[r2SCAN+rVV10 with HSE06 band edges] orthorhombic Cs₂P₃ (001) contacted by orthorhombic Mo₂C (010) (remark: this method failed a lab check: a barrier's change between two metals on one substrate): n-type Schottky barrier = 1.30 eV, p-type Schottky barrier = 0.0868 eV
[r2SCAN+rVV10] orthorhombic Mo₂C (010)/monoclinic Ta₂O₅ (110): minimum distance across the interface d_min = 2.07 Å, interfacial dipole = 0.643 eV